DFT results

the aqueous cleavage of the Hf-O bond of Hf(OH)3-OHf(OH)3 (a cluster model of HfO2) by H3PO4, 2 further explicit waters, etchant at 1 mol/L, a path on which the metal first binds the new group / ωB97M-V/C-PCM//B3LYP-D4 (remark: this method missed its lab check; includes the metal's uptake of water; the metal may hold too few waters; forms with a further bridge, which can be much lower, were left out) / Gibbs energy of the fourth intermediate relative to the separated reactants, with the bond whole and a new group other than water on the metal, 25 °C: -184.2 kJ/mol / relative free energy ΔG of the Hf–O bond-breaking transition state TS5 at 25 °C (separated reactants taken as zero): -130.0 kJ/mol / ΔG(separated reactants → product complex) at 25 °C: -128.1 kJ/mol
HF/H3PO4-driven aqueous cleavage of the Si-N bond in the SiO_xN_y model cluster Si(OSiH3)(NH2)2-NHSiH3, 3 further explicit waters, etchant at 1 mol/L, its parts already together, associative path / r²SCAN-D4/SMD//B3LYP-D4 (remark: this method missed its lab check) / G_rel of the 4th intermediate (adduct, 25 °C, separated reactants as reference): -112.4 kJ/mol / relative free energy ΔG of the Si–N bond-breaking transition state TS5 at 25 °C (separated reactants taken as zero): -79.7 kJ/mol / ΔG(separated reactants → product complex) at 25 °C: -98.4 kJ/mol
aqueous etch step in which H3PO4 breaks the Si-O bond of the Sn-silicate cluster Si(OH)3-OSn(OH)3, 3 further explicit waters, etchant at 1 mol/L, associative path / PBE0-D3(BJ)/SMD//B3LYP-D4 (remark: this method missed its lab check; includes the metal's uptake of water; the metal may hold too few waters; forms with a further bridge, which can be much lower, were left out) / G_rel of the 4th intermediate (adduct, 25 °C, separated reactants as reference): 9.2 kJ/mol
HF-mediated Si–N bond cleavage in the Si(NHSiH3)2(NH2)-NHSiH3 cluster model of SiN_x in water, 3 further explicit waters, etchant at 1 mol/L, associative path / LC-ωPBE-D3(BJ)/SMD//B3LYP-D4 (remark: this method missed its lab check) / G_rel of the 4th intermediate (adduct, 25 °C, separated reactants as reference): -7.7 kJ/mol / Gibbs free energy of the fourth transition state (Si-N bond cleavage) relative to the separated reactants at 25 °C: 3.1 kJ/mol
Si–O bond cleavage in SiF3-OGa(OH)2(H2O) (gallium silicate cluster model) by HF2⁻ in aqueous solution, 3 further explicit waters, etchant at 1 mol/L, associative path / ωB97M-V/SMD//B3LYP-D4 (remark: this method missed its lab check; includes the metal's uptake of water; the metal may hold too few waters; forms with a further bridge, which can be much lower, were left out) / G_rel of the 4th intermediate (adduct, 25 °C, separated reactants as reference): -23.0 kJ/mol / relative free energy ΔG of the Si–O bond-breaking transition state TS5 at 25 °C (separated reactants taken as zero): -18.4 kJ/mol / ΔG(separated reactants → product complex) at 25 °C: -21.1 kJ/mol